DFT results

1. ZrTiSe$_4$ in No. 10, 2D form, 3 layers thick: PBE+D3(BJ) work function 5.37 eV
2. Ta$_2$Se in No. 129, (100) face, 6.7 Å thick film: RPBE work function 3.52 eV
3. Li$_2$RuSb$_2$ in No. 63, (010) face, 7.0 Å thick film: DFT (LDA) work function 3.96 eV
4. rock-salt YBi in No. 225, (001) face, 6.3 Å thick film: DFT-PBEsol work function 4.06 eV
5. ScNbCo$_2$Sb$_2$ in No. 160, (11$\bar{2}$0) face, 6.3 Å thick film: DFT (LDA) work function 4.37 eV
6. TiCrN$_2$ in No. 123, (110) face, 4.2 Å thick film: DFT (r2SCAN) (remark: doubtful) work function 3.19 eV
7. W$_2$Ag in No. 69, (001) face, 13.9 Å thick film: DFT-PBEsol work function 5.76 eV
8. PtAg$_3$Cu$_4$ in No. 160, (11$\bar{2}$0) face, 4.1 Å thick film: DFT (LDA) work function 4.73 eV
9. NiAs-type CrTe, (11$\bar{2}$0) face, 6.1 Å thick film: DFT-PBE work function 4.13 eV
10. PdNi in No. 166, (11$\bar{2}$0) face, 6.6 Å thick film: DFT-PBE work function 4.27 eV
11. Cu in Fm-3m, (110) surface, 3.8 Å film: PBE+D3(BJ) work function 4.49 eV [measured: work function = 4.48 eV (fcc, single crystal, (110) face, photoemission)]
12. FeB-type TiSi, (100) face, 6.5 Å thick film: PBE+D2 work function 2.96 eV